formula  space group  case  theory  remark  result
(101) face of alpha-cristobalite SiO2 carrying 4.9 hydroxyls per square nanometre as single silanols  -  N atom (in C10H26MoN3O; bonded to H, C and Mo) of the adsorbed product of the step O-Mo(NtBu)2(NMe2)* + H2O → O-Mo(NtBu)(NHtBu)(NMe2)(OH)* (earlier: Mo(NtBu)2(NMe2)2 binds at O-H and loses NMe2 as HNMe2), areal coverage of 0.61 per square nanometer  HSE06 ΔSCF on r2SCAN+rVV10 geometries  not checked against measurements; the product may have lower forms  core-level N 1s binding-energy shift (relative to N bonded to C and Mo in gaseous Mo(NtBu)2(NMe2)2) 1.62 eV
nitrided SiO2 on 4H-SiC(11-20)  -  N atom (bonded to 3 Si at 1.75 to 1.77 Å; 5.1 Å from the defect's centre; 0.9 Å into the 4H-SiC from the interface) at interstitial H (charge -1; 3.5 Å into the amorphous SiO2 from the interface) in a stack  PBEsol ΔSCF on HSE06 geometries  atoms' shifts narrowly missed their lab check; one small model of the interface  N 1s binding energy shift with respect to the same atom without the defect -0.31 eV; N 1s initial-state shift referenced to the same atom without the defect -0.34 eV; final-state term of ΔEB(N 1s) relative to the same atom in the defect-free model 0.03 eV
clean Pt(111)  -  N atom (in C6H18N3Si; bonded to 2 C and Si, and to Pt of the surface; one of 2 alike) of reacted SiH(NMe2)3 (split into C6H18N3Si (on Pt) and H (on Pt)), areal coverage of 0.94 per square nanometer  r2SCAN ΔSCF on r2SCAN+rVV10 geometries  not checked against measurements; other products may be lower  N 1s CLS (ref.: N bonded to 2 C and Si in SiH(NMe2)3 gas, WF of adsorbate-free surface added) 1.00 eV; initial-state part of the N 1s shift (relative to N bonded to 2 C and Si in gaseous SiH(NMe2)3, after adding the adsorbate-free surface's work function) 3.99 eV; final-state (screening) part of the N 1s shift (relative to N bonded to 2 C and Si in gaseous SiH(NMe2)3, after adding the adsorbate-free surface's work function) -2.99 eV
SiO2/Si3N4 stack  -  N atom (bonded to 2 Si at 1.73 to 1.76 Å and 1 P at 1.76 Å; bonded to the added P; 1.9 Å into the amorphous Si3N4 from the interface) at a Si dangling bond (backed by three N) with P in place of the Si (charge 0; 2.1 Å into the amorphous Si3N4 from the interface) in a stack  r2SCAN ΔSCF on HSE06 geometries  atoms' shifts narrowly missed their lab check; one small model of the interface  N 1s binding energy shift with respect to the same atom without the defect 0.01 eV
amorphous HfO2 with 6.7 OH groups/nm²  -  N atom (in C8H24N4Ta; bonded to 2 C and Ta; one of 3 alike) of the adsorbed product of the step O-H* + Ta(NMe2)5 → O-Ta(NMe2)4* + HNMe2, areal coverage of 0.84 per square nanometer  PBEsol ΔSCF on r2SCAN+rVV10 geometries  not checked against measurements; one small patch, and a learned potential made the glass; the product may have lower forms  N 1s binding energy shift with respect to N bonded to 2 C and Ta in gaseous pentakis(dimethylamido)tantalum, average of 5 such atoms -0.19 eV
hexagonal lanthanum oxide  -  (N_O–Si_La) defect complex, charge 0, on the O site with 4 La at 2.37 to 2.45 Å, atom: N with 1 Si at 1.71 Å and 3 La at 2.50 to 2.62 Å, part of the defect  r2SCAN ΔSCF  such values missed their lab check  N 1s core-level shift with respect to N_O in the -1 charge state 0.72 eV; initial-state term of ΔEB(N 1s) (reference: N on the O site, defect charge -1) 0.36 eV; core-hole screening contribution to the N 1s binding-energy shift with respect to substitutional N_O with charge -1 0.36 eV
wurtzite GaN  P63mc  Si on Ga's site next to Zn on Ga's site, charge 0, atom: N with 1 Si at 1.74 Å, 2 Ga at 1.96 to 1.97 Å and 1 Zn at 2.10 Å, 1.7 Å from the defect  PBEsol ΔSCF on r2SCAN geometries  such values missed their lab check  N 1s XPS chemical shift relative to the defect-free host 0.03 eV
pseudomorphic Al0.25Ga0.75N on GaN(0001)  -  N atom (bonded to 1 Al at 1.90 Å and 3 Ga at 1.94 to 1.98 Å; 3.2 Å from the defect's centre; 1.0 Å into the Al0.25Ga0.75N from the interface at the Ga face (0001) of GaN) at an N vacancy (charge +1; 1.0 Å into the Al0.25Ga0.75N from the interface at the Ga face (0001) of GaN) in a stack  HSE06 ΔSCF  atoms' shifts narrowly missed their lab check; one small model of the interface; the alloy is an ordered stand-in; includes this model's interface dipole  N 1s CLS vs. the mean BE in the defect-free GaN interior 0.42 eV
hydroxylated (0001) surface of α-Al2O3 with a bridging OH density of 15.3 nm⁻²  -  N atom (in C4H13N2Si; bonded to 2 C and Si; accepting an H bond from O; one of 2 alike) of the adsorbed product of the step O-H* + SiH(NMe2)3 → O-SiH(NMe2)2* + HNMe2, areal coverage of 0.73 per square nanometer  HSE06 ΔSCF on r2SCAN+rVV10 geometries  not checked against measurements; the product may have lower forms  N 1s BE shift relative to N coordinated to 2 C and one Si in tris(dimethylamino)silane (TDMAS) vapor -0.79 eV
clean AlN(10-10)  -  N atom (bonded to 2 C and Hf) of adsorbed HfCp(NMe2)3 (with a ligand detached from its metal), areal coverage of 0.59 per square nanometer  HSE06 ΔSCF on r2SCAN+rVV10 geometries  not checked against measurements; partly dissociated, with a bond stretched by over 18%; at best metastable, as a reacted form is lower  nitrogen 1s core-electron binding-energy shift relative to N bonded to 2 C and Hf in gaseous HfCp(NMe2)3, averaged over 3 such atoms 0.21 eV
bare bixbyite In2O3(111)  -  N atom (bonded to 2 C and Hf, and to In of the surface; one of 2 alike) of intact adsorbed Hf(NEtMe)4, coverage 0.56 per nm²  HSE06 ΔSCF on r2SCAN+rVV10 geometries  not checked against measurements  EB(N 1s) − EB(N 1s of N bonded to 2 C and one Hf in gaseous TEMAH) 0.72 eV
clean In0.5Ga0.5As(110)  -  N atom (bonded to 2 C and Si, and to In of the surface) of intact adsorbed SiMe3(NMe2), areal coverage of 0.69 per square nanometer  PBEsol ΔSCF on r2SCAN+rVV10 geometries  not checked against measurements; the alloy is an ordered stand-in  XPS chemical shift of N 1s with respect to N bonded to 2 C and one Si in gaseous (dimethylamino)trimethylsilane 0.31 eV